{"formula": "amorphous Sb0.41Te0.47S0.12", "xc": "r2SCAN with HSE06's shift", "remark": "a learned potential made the glass", "refractive index at 1550 nm": 4.548}
{"formula": "amorphous La0.39Nb0.33Ti0.28O1.97", "xc": "r2SCAN+rVV10", "remark": "a learned potential made the glass", "density [g/cm³]": 5.245, "Young's modulus [GPa]": 88.8, "mean coordination of the cations": 6.38, "mean bond length [Å]": 2.209, "formation energy [eV/atom]": -3.38}
{"formula": "amorphous Ge0.46As0.19Se0.35", "xc": "r2SCAN with HSE06's shift", "remark": "a learned potential made the glass", "refractive index at 1550 nm": 3.880}
{"formula": "amorphous Al31Sn30In24Ga15 oxide", "xc": "r²SCAN", "remark": "a learned potential made the glass", "static dielectric constant": 13.6}
{"formula": "amorphous Ge0.4Te0.27S0.33", "xc": "r2SCAN+rVV10", "remark": "a learned potential made the glass", "density [g/cm³]": 4.278, "Young's modulus [GPa]": 25.1, "mean coordination": 2.79, "mean bond length [Å]": 2.447, "formation energy [eV/atom]": -0.110}
{"formula": "a-GeTeS (atomic ratio Ge:Te:S = 27:17:56)", "xc": "r2SCAN with HSE06's shift", "remark": "a learned potential made the glass; this method failed a lab check: Tauc gap, between like materials", "computed Tauc gap [eV]": 1.47}
{"formula": "amorphous silicon aluminum oxynitride (Al/(Si+Al) = 0.22, N/(N+O) = 0.12)", "xc": "r2SCAN+rVV10", "remark": "a learned potential made the glass", "density [g/cm³]": 2.476, "Young's modulus [GPa]": 93.1, "mean coordination of the cations": 4.03, "mean bond length [Å]": 1.667, "formation energy [eV/atom]": -2.71}
{"formula": "amorphous Ga0.28As0.36S0.36", "xc": "r2SCAN with HSE06's shift", "remark": "a learned potential made the glass; this method failed a lab check: Tauc gap, between like materials", "computed Tauc gap [eV]": 1.42}
{"formula": "amorphous Ge0.47Te0.23Se0.3", "xc": "r2SCAN+rVV10", "remark": "a learned potential made the glass", "density [g/cm³]": 5.108, "Young's modulus [GPa]": 29.9, "mean coordination": 2.93, "mean bond length [Å]": 2.593, "formation energy [eV/atom]": -0.0527}
{"formula": "amorphous Al0.77Y0.12K0.11O1.39", "xc": "r2SCAN+rVV10", "remark": "a learned potential made the glass", "density [g/cm³]": 3.179, "Young's modulus [GPa]": 119, "mean coordination of the cations": 5.00, "mean bond length [Å]": 2.063, "formation energy [eV/atom]": -3.23}
{"formula": "amorphous Ta0.34Zr0.3Y0.2Sc0.16O1.99", "xc": "r²SCAN", "remark": "a learned potential made the glass", "static dielectric constant": 20.0}
{"formula": "amorphous In0.06As0.34Se0.6", "xc": "r2SCAN with HSE06's shift", "remark": "a learned potential made the glass; this method failed a lab check: Tauc gap, between like materials", "computed Tauc gap [eV]": 1.52}
{"formula": "amorphous Zr80La20 oxide", "xc": "r2SCAN with HSE06's shift", "remark": "a learned potential made the glass", "computed Tauc gap [eV]": 5.23, "refractive index at 633 nm": 2.151}
{"formula": "amorphous Bi55Te45 oxide", "xc": "r2SCAN with HSE06's shift", "remark": "a learned potential made the glass", "computed Tauc gap [eV]": 3.44, "refractive index at 633 nm": 2.289}
{"formula": "amorphous Si0.18As0.07Se0.405S0.345", "xc": "r2SCAN+D3", "remark": "a learned potential made the glass", "formation energy [eV/atom]": -0.278}
{"formula": "amorphous silicon aluminum oxynitride (Al/(Si+Al) = 0.16, N/(N+O) = 0.6)", "xc": "r²SCAN", "remark": "a learned potential made the glass", "static dielectric constant": 7.88}